C diffusion along the Σ3(112)[1-10] symmetric tilt GB in fcc Rh was studied in DFT-PBEsol (remark: the same calculation in r2SCAN missed its lab check), where its E$_{segr}$ vs the solute in its ground-state site in bulk Rh (<0 = bound) equals -0.55 eV.